Computed values

Co3NiAs12 (space group R-3, rhombohedral) by r²SCAN -> formation enthalpy -0.3 eV atom⁻¹
Sc5Ir2O12 (space group C2/m, monoclinic) by r²SCAN -> volume 11 Å3/atom
Be2AsBr (space group I-42d) by r²SCAN -> modulus of rigidity 26 GPa, E 66 GPa
ordered TiGe1.5Si0.5 (space group Pmma, orthorhombic), (001) surface by r²SCAN -> surface energy per unit area 1.2 J m-2
Sc2Ge3Br (space group Cmcm, orthorhombic) by r²SCAN+rVV10 -> magnetization M 0.0 μ_B/atom
K2Y4C6Te5 (space group P-3m1, trigonal) by r²SCAN+rVV10, with faces that a learned potential relaxed and DFT didn't -> formation energy of a 5 nm nanoparticle from MLIP-relaxed slabs (no DFT relaxation) -0.815 eV atom⁻¹
In3GaO6 (space group Pna21), (001) surface by r²SCAN (remark: may be polar) -> surface energy per unit area 1.5 J m-2
La3O3(O2)2 (space group C2/m) by r²SCAN -> density ρ 5.36 g/cm^3, signed distance to the hull of all other phases (positive above) 64 meV/atom, E_coh per atom 5.93 eV atom⁻¹
Mg2P7Br (space group P-31m, trigonal), (0001) surface by r²SCAN -> E_vac − E_VBM 6.1 eV
YSnI5 (space group C2/m, monoclinic), (021) surface by r²SCAN -> surface energy per unit area 0.1 J m-2
BaZnO2 (space group P3121, trigonal) by the study of doping limits (r²SCAN, against HSE06's band edges) -> p-type Fermi level limit above E_v 0.45 eV
Zr3Ge (space group P42/n), dilute Cu solute by r²SCAN -> E_sol(Cu) 0.07 eV, solution energy of Cu at the solubility limit 0.46 eV, misfit volume of Cu -2.4 Å³, heat of solution at saturation minus that from the element 0.38 eV
Pt3Ga2Si4 (space group Pmmn, orthorhombic) by r²SCAN -> density ρ 9.46 g/cm^3, signed distance to the hull of all other phases (positive above) -9 meV/atom, E_coh per atom 5.15 eV atom⁻¹, density of states at the Fermi level 0.20 per eV per atom
PtInSn (space group F-43m, cubic), (331) surface by r²SCAN+rVV10 -> surface energy per unit area 1.1 J m-2
SrAg2Sn2Cl8 (space group Pnn2, orthorhombic) by r²SCAN+rVV10 -> volume 27 Å3/atom
Ru4Ge3 (space group I-43d, cubic) by r²SCAN -> maximum local magnetic moment 0.30 μ_B, saturation magnetisation μ_0M_s 0.14 T, abs(P(E_F)) 55 %, lowest energy among non-FM spin configurations, referenced to FM 5 meV per magnetic atom
SrCu2GeSe4 (space group P3121, trigonal) by r²SCAN -> bulk modulus B_0 52 GPa
LiBaB3O6 (space group C2221, orthorhombic) by r²SCAN -> density ρ 2.90 g/cm^3, signed distance to the hull of all other phases (positive above) 113 meV/atom, E_coh per atom 6.25 eV atom⁻¹
NiTe3 (space group Pnnm, orthorhombic), (102) surface, no spin by r²SCAN+rVV10 -> surface energy per unit area 0.4 J m-2
TiMo3C3 (space group Pm-3m) by r²SCAN -> magnetization M 0.0 μ_B/atom
Cu2InAlTe4 (space group I-42m), (001) surface by r²SCAN+rVV10 (remark: may be polar) -> surface energy per unit area 1.0 J m-2
ordered Zr2Si2AsSe0.5S0.5 (space group P4mm, tetragonal) by r²SCAN -> density ρ 5.68 g/cm^3, signed distance to the hull of all other phases (positive above) 30 meV/atom, E_coh per atom 5.44 eV atom⁻¹, density of states at the Fermi level 0.20 per eV per atom
Pd2ThS4 (space group I41/a, tetragonal) by r²SCAN+rVV10 -> theoretical bandgap 1.0 eV
pyrochlore Lu2Sn2O7 by DD-r²SCANH with spin-orbit coupling -> theoretical bandgap 5.6 eV
Ho3Ga5 (space group Cmcm, orthorhombic), (010) surface by r²SCAN -> electron work function 4.2 eV
Ca2AgSi3 (space group Fmmm, orthorhombic) by r²SCAN -> density ρ 3.51 g/cm^3, E_coh per atom 4.02 eV atom⁻¹, density of states at the Fermi level 0.126 per eV per atom
Ta4Mo3Os (space group Pmmm, orthorhombic), (111) surface by r²SCAN -> electron work function 4.4 eV
Co2IrPd7 (space group P4/mmm, tetragonal) by r²SCAN -> density ρ 12.33 g/cm^3, E_coh per atom 4.52 eV atom⁻¹, density of states at the Fermi level 1.089 per eV per atom
Cs2Ga2O(BO3)2 (space group C2221, orthorhombic) by r²SCAN -> magnetization M 0.0 μ_B/atom
MnV3O7 (space group Pnma, orthorhombic) by r²SCAN+U -> maximum local magnetic moment 4.17 μ_B, saturation magnetisation μ_0M_s 0.69 T, lowest energy among non-FM spin configurations, referenced to FM 3 meV per magnetic atom
Zr4Pt4In3Te (space group P-43m, cubic) by r²SCAN -> density ρ 10.26 g/cm^3, signed distance to the hull of all other phases (positive above) 23 meV/atom, E_coh per atom 5.56 eV atom⁻¹, density of states at the Fermi level 1.00 per eV per atom
Ba6Sr20MgO26 (space group I4mm, tetragonal) by DD-r²SCANH with spin-orbit coupling -> difference between the lowest direct and fundamental band gaps (E_dir − E_g) in DD-r2SCANH 0.04 eV